Compound & Space group & Case & Functional & Remark & Result & lab value \\
\hline
Al3SbTe6 & P31m & - & r²SCAN+rVV10 & - & layer exfoliation energy 15.2 meV Å⁻² & - \\
monoclinic PbAlB₂O₅F & #8 & - & r2SCAN & - & enthalpy of formation -2.63 eV/atom & - \\
CeNi4IrAs3 & Cmc21 & - & PBE & - & maximum local magnetic moment 0.66 μB; magnetization 0.00 T; modulus of the electron spin polarization P(EF) 0.0 %; energy advantage of parallel spin alignment over the best alternative arrangement -3 meV per magnetic atom & - \\
hexagonal SrPd₂Tl & #194 & - & PBE & - & V/N 23.2 Å³ per atom & - \\
NpPtB2 & R-3m & - & PBE & - & magnetic moment per atom 0.91 μB per atom & - \\
rhombohedral Ag₂PtCl₆ & #148 & - & HSE06 & - & calculated smallest valence-to-conduction band separation at the same k-point 2.86 eV; calculated electronic band gap Eg with SOC included 2.78 eV & - \\
triclinic Ta₇Te₂₄I₁₀ & #2 & - & r²SCAN+rVV10 & - & density 6.71 g/cm³; formation energy ΔEcp relative to the most competing phases 1 meV/atom; cohesive energy per atom 3.59 eV/atom; density of states at the Fermi level 0.21 per eV per atom & - \\
orthorhombic CdAu₂Se₂ & #21 & - & r²SCAN+rVV10 & - & magnetic moment per atom 0.00 μB per atom & - \\
NaCl-type CdS & - & - & PBE & - & calculated smallest valence-to-conduction band separation at the same k-point 1.59 eV & CdS (P63mc): band gap 2.4 eV (bulk) \\
LaCrOSe & P4/nmm & - & r2SCAN & - & V/N 19.1 Å³ per atom & - \\
orthorhombic KAu₂Zn₂Ga & #65 & - & r2SCAN & - & enthalpy of formation -0.21 eV/atom & - \\
rhombohedral ScHf₂Nb₂N₄ & #166 & - & r2SCAN & - & V/N 12.2 Å³ per atom & - \\
trigonal RbAl(SO₄)₂ & #164 & - & r2SCAN & - & enthalpy of formation -2.03 eV/atom & - \\
Pt3Al3Sn4 & Im-3m & - & PBE & - & density 9.25 g/cm³; formation energy ΔEcp relative to the most competing phases 242 meV/atom; cohesive energy per atom 4.35 eV/atom; density of states at the Fermi level 0.35 per eV per atom & - \\
rhombohedral AuIn₂ & #166 & - & r2SCAN & - & enthalpy of formation -0.17 eV/atom & AuIn2 (Fm-3m): formation enthalpy -18 kcal/mol, or -0.26 eV/atom (298.15 K) \\
rhombohedral TlInBr₂ & #166 & - & r²SCAN+rVV10 & - & V/N 35.6 Å³ per atom & - \\
rhombohedral La₃MnAs₃O & #160 & - & r2SCAN & - & maximum local magnetic moment 3.55 μB; magnetization 0.00 T; energy advantage of parallel spin alignment over the best alternative arrangement -107 meV per magnetic atom & - \\
tetragonal Sr₅Sn₃ & #140 & - & r2SCAN & - & magnetic moment per atom 0.00 μB per atom & - \\
Ti3Pt4Ge4 & P-43m & - & r2SCAN & the magnetic order is undecided & maximum local magnetic moment 0.08 μB; magnetization 0.03 T; modulus of the electron spin polarization P(EF) 30 %; energy advantage of parallel spin alignment over the best alternative arrangement 1 meV per magnetic atom & - \\
tetragonal LiAuCl₂ & #132 & - & rev-vdW-DF2 & - & V/N 25.8 Å³ per atom & - \\
monoclinic Li₂SiTeO₆ & #5 & - & r²SCAN+rVV10 & - & shear modulus of elasticity 43 GPa; modulus of elasticity in tension 113 GPa & - \\
rhombohedral ThWOs₂ & #166 & - & r2SCAN & - & density 17.45 g/cm³; formation energy ΔEcp relative to the most competing phases 82 meV/atom; cohesive energy per atom 7.65 eV/atom; density of states at the Fermi level 0.69 per eV per atom & - \\
tetragonal TiCoBe₂Ge & #139 & - & r2SCAN & - & enthalpy of formation -0.34 eV/atom & - \\
monoclinic ordered Sn₀.₅Ge₀.₅Te & #8 & - & r²SCAN+rVV10 & - & magnetic moment per atom 0.00 μB per atom & - \\
tetragonal U₂Pt₂In & #127 & no spin & r2SCAN & - & shear modulus of elasticity 38 GPa; modulus of elasticity in tension 106 GPa & - \\
orthorhombic Fe₂MnGa & #63 & - & r2SCAN & - & maximum local magnetic moment 3.23 μB; magnetization 1.89 T; modulus of the electron spin polarization P(EF) 49 %; energy advantage of parallel spin alignment over the best alternative arrangement 33 meV per magnetic atom & - \\
hexagonal CrCoAs & #189 & - & PBE & - & maximum local magnetic moment 2.59 μB; magnetization 0.31 T; modulus of the electron spin polarization P(EF) 7 %; energy advantage of parallel spin alignment over the best alternative arrangement -57 meV per magnetic atom & - \\
Ni2WSi & P3m1 & - & r2SCAN & - & density 11.55 g/cm³; formation energy ΔEcp relative to the most competing phases 182 meV/atom; cohesive energy per atom 5.70 eV/atom; density of states at the Fermi level 0.78 per eV per atom & - \\
monoclinic Cs₂PbSn & #5 & - & r²SCAN+rVV10 & - & magnetic moment per atom 0.00 μB per atom & - \\
monoclinic ThZrCl₈ & #5 & - & r²SCAN+rVV10 & - & density 3.75 g/cm³; cohesive energy per atom 4.59 eV/atom & - \\
Sr2SeI2 & P-3m1 & - & PBE & - & calculated energy band gap 3.13 eV & - \\
orthorhombic Cr₂Mo₃O₁₂ & #60 & - & r²SCAN+U & - & shear modulus of elasticity 34.1 GPa; modulus of elasticity in tension 81 GPa & - \\